Computed values

Fe at the Σ11 (113)[1-10] symmetric tilt grain boundary in fcc Cu, substituting on the most open Cu site, one solute atom per 0.85 nm² | r²SCAN (remark: this method missed its lab check) | segregation energy from a substitutional site in bulk Cu (negative if bound) -0.03 eV
α-cristobalite SiO2(101) with 4.9 single silanols per nm², band of the Si-O stretch of OH bonded to Si (mixed with the motion of the slab's own bonds; bend of OH bonded to Si; 5 modes per cell) at the reacting site before the step O-Hf(C5H5)(OH)2* + H2O → O-Hf(OH)3* + CpH (earlier: HfCp(NMe2)3 binds at O-H and loses NMe2 as HNMe2, then H2O replaces the grafted group's NMe2 with OH, releasing HNMe2 (twice)), 1.6 nm² cell | GGA-PBEsol (remark: such values missed their lab check in r2SCAN+rVV10) | harmonic wavenumber (intensity-weighted mean) 923 cm-1
2H-WSe2 (P63/mmc) with Cl on 2.08% of the Se sites (6.7×10²⁰ cm⁻³), bulk layered crystal, periodic array of neutral dopants, at the undoped r2SCAN+rVV10 lattice, no spin-orbit coupling | HSE06 on r2SCAN+rVV10 geometries (remark: this method missed its lab check; the sampled k-points may miss some valleys) | optical effective mass (undoped host with as many electrons in jellium) 0.526 m_e | unscreened plasma energy (undoped host with as many electrons in jellium) 1.33 eV
Al(CH3) adsorbed on Al/Ru-terminated RuAl(110) | RPBE//rev-vdW-DF2 (remark: the same calculation in rev-vdW-DF2 missed its lab check) | formation energy (against Al(s), CH4(g) and H2(g)) -0.60 eV
HfSiO4 (space group I41/amd), B on Si's site next to Ti on Hf's site, charge 0, spin 1/2, about Cs symmetry, nucleus: Hf with 8 O at 2.09 to 2.31 Å, 2.31 Å from the atom with the most spin | PBEsol on HSE06 geometries (remark: a lower, rearranged state exists) | net spin on the atom (in its Voronoi cell) -0.010 electrons
rearranged amorphous InGaZnO4 with OH, then modified by adding 3.4 HCl per nm², recoil ejection of ZnCl from the surface, 5.227 eV recoil of ZnCl as a whole along the outward surface normal, 2 Zn-O bonds to the surface, Zn 1.08 Å below the highest atom, 1.16 nm² cell, 0 K, single trajectory, departing fragment = kicked atoms plus any ligands still attached, minus any atoms that broke away | r2SCAN molecular dynamics (remark: may be off, as the trajectory didn't conserve energy well; a learned potential made the glass) | kinetic energy of the departing fragment along the normal (at 227.8 fs) 0.20 eV
the reaction 2 MoOCl4(g) + 4 NH3(g) → Mo2N(s) + 3/2 N2(g) + 8 HCl(g) + 2 H2O(g) | optB88-vdW//rev-vdW-DF2 (remark: this method missed its lab check, putting depositions too far uphill) | electronic reaction energy 4.27 eV | reaction free energy with each gas at 1 bar (200 °C) -0.06 eV | reaction free energy with each gas at 1 bar (300 °C) -0.78 eV | reaction free energy with each gas at 1 bar (400 °C) -1.51 eV
F-43m InSb host with sulfur incorporated at 3.12% of the antimony lattice positions (4.5×10²⁰ cm⁻³), ordered neutral dopants, r2SCAN+rVV10 lattice parameters of the pristine host, spin-orbit coupling neglected | r²SCAN (remark: not checked against measurements; the doped cell's gap is inverted) | shift on doping of the lowest level into which the conduction band edge splits -0.218 eV | spectral weight of the lowest level into which the conduction band edge splits 85 % | shift on doping of the second-lowest level into which the conduction band edge splits 0.486 eV | spectral weight of the second-lowest level into which the conduction band edge splits 11 %
reaction Ni(acac)2(g) + 21/5 chd(g) → Ni(s) + 21/5 C6H6(g) + 3 C2H4(g) + 4 CO(g) + 26/5 H2(g), acac: acetylacetonate, chd: 1,3-cyclohexadiene | r2SCAN+rVV10//rev-vdW-DF2 (remark: this method missed its lab check, putting depositions too far uphill) | electronic reaction energy 7.18 eV | reaction free energy with each gas at 1 bar (200 °C) -1.84 eV | reaction free energy with each gas at 1 bar (300 °C) -3.39 eV | reaction free energy with each gas at 1 bar (400 °C) -4.95 eV
HF2⁻ attack on the Si-Si bond of Si(OH)3-SiH2PH2 in water (cluster model of P-doped silicon), with 3 extra explicit water molecules and 1 M etchant, via an associative route | ωB97M-V/SMD//B3LYP-D4 (remark: this method missed its lab check) | gas-phase electronic part of the Gibbs energy barrier at 25 °C -131.9 kJ/mol | continuum solvation part of the Gibbs energy barrier at 25 °C 114.9 kJ/mol | zero-point part of the Gibbs energy barrier at 25 °C 13.1 kJ/mol | thermal enthalpy part of the Gibbs energy barrier at 25 °C -2.8 kJ/mol | entropic (-TΔS) part of the Gibbs energy barrier at 25 °C 60.0 kJ/mol
first transition state in the aqueous cleavage of the Si-Si bond of Si(OH)3-Si(SiH3)(GeH3)2 (a cluster model of SiGe) by F⁻, 3 further explicit waters, etchant at 1 mol/L, associative path; at this point: Si-F forms | ωB97M-V/SMD//B3LYP-D4 | Si-Si Wiberg bond order (bond to the leaving group) 0.84 | intrinsic atomic orbital charge on the central Si 1.59 e | intrinsic atomic orbital charge on the leaving Si -0.18 e | Si-F Wiberg bond order (forming bond) 0.20
OH* → H* + O* on mixed Al/Rh-terminated RhAl(110), O-precovered at 8.9 per nm², 1.01 nm² surface supercell | RPBE//rev-vdW-DF2 (remark: the barrier may be too high, as the path starts above the reactants' lowest state; the surface itself rearranges; the layer rearranges into a higher form than its reference, and a lower one may exist; may include a further rebuilding of the surface) | energy of the transition state less that on the clean surface, both relative to the gas 0.46 eV
In-Ga-O in the amorphous phase (In:Ga at. ratio 1:2), Ga atom (bonded to 4 O; to 5 O without the defect; 2.52 Å from the defect) at an O vacancy (charge +2; the missing O was bonded to 1 In and 2 Ga; nearest metals Ga at 2.4 Å, In at 2.5 Å, Ga at 2.5 Å, In at 3.1 Å and Ga at 3.6 Å) | r²SCAN (remark: not checked against measurements; a learned potential made the glass; includes a lasting rearrangement of the glass; without the cell's charged background, about 0.2 eV higher per unit of positive charge; with the core hole its sign may differ) | initial-state Ga 1s binding-energy shift (relative to its element's mean in the defect-free film) -0.10 eV | initial-state Ga 1s binding-energy shift (relative to the same atom without the defect) -0.04 eV
gas-phase insertion TaH3Cp2 + SiCl2 → TaH2(SiHCl2)Cp2 | ωB97X-D3(BJ) | Hirshfeld charge on the Ta in the product 0.24 e | Hirshfeld charge on the Si in the product 0.17 e
the reaction Rh(acac)(CO)2* → Rh(CO)2* + acac* on Rh(211) precovered with 11.2 H per nm², 1.78 nm² cell, acac: acetylacetonate | harmonic transition-state theory on rev-vdW-DF2 (remark: this method missed its lab check on clean surfaces' barriers; may be too fast, as any rise to the separated fragments isn't counted) | log10 of the forward rate constant in s⁻¹ (200 °C) 9.0 | log10 of the forward rate constant in s⁻¹ (300 °C) 9.6 | log10 of the forward rate constant in s⁻¹ (400 °C) 10.1 | log10 of the reaction probability per collision from the gas (300 °C, if the layer doesn't block it) 0.0
third transition state in the aqueous cleavage of the Ge-O bond of Ge(GeH3)(OH)2-OGeH3 (a cluster model of germanium's native oxide) by H2O2 (keeping its O-O bond), 3 further explicit waters, etchant at 1 mol/L, associative path; at this point: Ge-O breaks | B3LYP-D4/C-PCM | Ge-O distance (bond to the leaving group) 2.658 Å | magnitude of the imaginary frequency 63 cm-1